Computed values

r2SCAN ΔSCF gives an O atom (neighbours Ga at 1.88 Å (which has 4 O), In at 2.04 Å (4 O), In at 2.19 Å (4 O); 3.09 Å from the defect) at an O vacancy (charge +2; the missing O was bonded to 1 In, 1 Ga and 1 Zn; nearest metals In at 2.4 Å, Zn at 2.5 Å, Ga at 3.0 Å, Ga at 3.4 Å and Zn at 3.8 Å) in InGaZnO4 (amorphous, low density, 4.75 g/cm³) (remark: not checked against measurements; a learned potential made the glass; includes a lasting rearrangement of the glass; without the cell's charged background, about 0.2 eV higher per unit of positive charge) an O 1s core-level binding energy shift relative to the O average in the defect-free film of 0.51 eV.